[HSE06 on r2SCAN geometries] amorphous InGaZnO4 of low density (4.75 g/cm³), O atom (neighbours Ga at 1.84 Å (which has 4 O), In at 2.09 Å (4 O), In at 2.14 Å (5 O); 2.75 Å from the defect) at an O vacancy (charge +2; the missing O was bonded to 2 In and 1 Ga; nearest metals In at 2.1 Å, In at 2.3 Å, Ga at 2.7 Å, Ga at 3.3 Å and Ga at 3.9 Å) (remark: such values missed their lab check; a learned potential made the glass): ¹⁷O quadrupole coupling C_Q (eQV_zz/h) = 6.42 MHz, EFG asymmetry parameter η = 0.34